First-principles data

Ca$_4$Al$_4$P$_4$CN$_3$ (I4mm)
functional: r²SCAN
density of electronic states g(E) within roughly 0.4 eV on either side of the Fermi level: 0.278 states/eV per atom